Boltzmann equation in the hybrid HSE06, with B's mass set to 28.1 run on zircon-type NbBO4, temperature: 300, mass of: B, mass: 28.1 finished: off-diagonal share of the phonon thermal conductivity at 300 K in an HSE06 BTE calculation with the mass of one atomic species changed = 1.17 %, Γ_4ph/Γ_total of heat-carrying modes (300 K, BTE, HSE06, modified mass for one element) = 2.2 %, 50% heat accumulation mean free path Λ_50 at 300 K from the Boltzmann transport equation (HSE06, mass substitution on one element) = 81.6 nm, κ_L along a at 300 K (HSE06 BTE, one element's mass changed) = 33.95 W/(m K), lattice thermal conductivity along the b axis at 300 K from the Boltzmann transport equation in HSE06 with the atomic mass of one element changed = 33.95 W/(m K), κ_lat,c (300 K, BTE, HSE06, mass substitution on one element) = 48.10 W/(m K)
Boltzmann equation in the hybrid HSE06, with Na's mass set to 39.1 run on sodium cuprate(III) (#63), temperature: 300, mass of: Na, mass: 39.1 finished: off-diagonal share of the phonon thermal conductivity at 300 K in an HSE06 BTE calculation with the mass of one atomic species changed = 5.81 %, Γ_4ph/Γ_total of heat-carrying modes (300 K, BTE, HSE06, modified mass for one element) = 16.6 %, 50% heat accumulation mean free path Λ_50 at 300 K from the Boltzmann transport equation (HSE06, mass substitution on one element) = 6.3 nm, κ_L along a at 300 K (HSE06 BTE, one element's mass changed) = 2.46 W/(m K), lattice thermal conductivity along the b axis at 300 K from the Boltzmann transport equation in HSE06 with the atomic mass of one element changed = 3.40 W/(m K), κ_lat,c (300 K, BTE, HSE06, mass substitution on one element) = 14.29 W/(m K)
Boltzmann equation in the hybrid HSE06, with Mg's mass set to 4 run on MgGa2N2 (R-3m), temperature: 300, mass of: Mg, mass: 4.0 finished: off-diagonal share of the phonon thermal conductivity at 300 K in an HSE06 BTE calculation with the mass of one atomic species changed = 0.71 %, Γ_4ph/Γ_total of heat-carrying modes (300 K, BTE, HSE06, modified mass for one element) = 3.5 %, 50% heat accumulation mean free path Λ_50 at 300 K from the Boltzmann transport equation (HSE06, mass substitution on one element) = 103.5 nm, κ_L along a at 300 K (HSE06 BTE, one element's mass changed) = 34.32 W/(m K), lattice thermal conductivity along the b axis at 300 K from the Boltzmann transport equation in HSE06 with the atomic mass of one element changed = 34.32 W/(m K), κ_lat,c (300 K, BTE, HSE06, mass substitution on one element) = 35.87 W/(m K)
Boltzmann equation in the hybrid HSE06, with Li's mass set to 23 run on Li2BaGa2O2N2 (#84), temperature: 300, mass of: Li, mass: 23.0 finished: off-diagonal share of the phonon thermal conductivity at 300 K in an HSE06 BTE calculation with the mass of one atomic species changed = 8.00 %, Γ_4ph/Γ_total of heat-carrying modes (300 K, BTE, HSE06, modified mass for one element) = 8.0 %, 50% heat accumulation mean free path Λ_50 at 300 K from the Boltzmann transport equation (HSE06, mass substitution on one element) = 20.5 nm, κ_L along a at 300 K (HSE06 BTE, one element's mass changed) = 2.87 W/(m K), lattice thermal conductivity along the b axis at 300 K from the Boltzmann transport equation in HSE06 with the atomic mass of one element changed = 2.87 W/(m K), κ_lat,c (300 K, BTE, HSE06, mass substitution on one element) = 7.03 W/(m K)